Simulation summary

Within rev-vdW-DF2, breakdown of CHCHC(O)CHCCHC already adsorbed on nickel (111) into CCHCCHCO* and C2H2* (remark: this method missed its lab check) is found to have a transition-state energy relative to the adsorbed reactant of 0.58 eV. An O atom (bonded to 1 In, 1 Ga and 2 Zn at 1.84 to 2.20 Å) in amorphous InGaZnO4 quenched at 3 K/ps (defect-free, quenched sample 8) was studied in r²SCAN with semicore states (remark: such values missed their lab check; a learned potential made the glass), where its C_Q(¹⁷O) equals 3.80 MHz. P substituting for Ga in GaN (gallium mononitride) (charge +2, no free-carrier scattering, 1e20 defects/cm³) was studied in r²SCAN + T-matrix and Boltzmann transport (remark: this method missed its lab check on dopants that give free carriers; the defect's scattering is probably a little low), where its mode-averaged phonon-defect scattering rate at ν = 1 THz equals 0.024 ns⁻¹, its mode-averaged phonon-defect scattering rate at ν = 1.5 THz equals 0.13 ns⁻¹, its mode-averaged phonon-defect scattering rate at ν = 2 THz equals 0.45 ns⁻¹, its mode-averaged phonon-defect scattering rate at ν = 3 THz equals 2.9 ns⁻¹, its mode-averaged phonon-defect scattering rate at ν = 4 THz equals 15 ns⁻¹ and its mode-averaged phonon-defect scattering rate at ν = 6 THz equals 76 ns⁻¹. The vacancy-H pair (V(Si)–H(i)) in Si (elemental silicon) (charge -1, spin 1, about C3v symmetry, nucleus: Si with 4 Si at 2.36 to 2.37 Å, 2.37 Å from the atom with the most spin, mean of 6 alike) was studied in DD-PBE0 on HSE06 geometries (remark: the ground state is unsure; the isotropic part lacks core polarization), where its isotropic part of the ²⁹Si hyperfine tensor equals -10.1 MHz and its ²⁹Si anisotropic hyperfine parameter b (with A∥ = a + 2b) equals -2.23 MHz.